First-principles data

| crystal | space group | system | theory | result |
|---|---|---|---|---|
| CuGeLa$_{3}$S$_{7}$ | P6$_{3}$ | V$_\text{Cu}^{×}$ defect, Cu-rich | r²SCAN | E$_{f}$ (unrelaxed) 1.97 eV |
| Ir3Si5 | P21/c | Ga on Si's site, site 4e at 0.45 0.22 0.31 | DD-RSH-CAM | acceptor level (0/-1) above E$_{v}$ 0.01 eV; acceptor level (0/-1) below E$_{c}$ 1.30 eV |